Computed values

In3GaP4O16 (space group C2)
functional: hybrid DFT (HSE06)
ΔH_f: -1.85 eV atom⁻¹